DFT results

reaction RuCp2(g) + 10 HCOOH(g) → Ru(s) + 20 CO(g) + 15 H2(g) by rev-vdW-DF2 (remark: this method missed its lab check, putting depositions too far uphill) → Gibbs reaction energy at 300 °C, all gases at 1 bar each 0.01 eV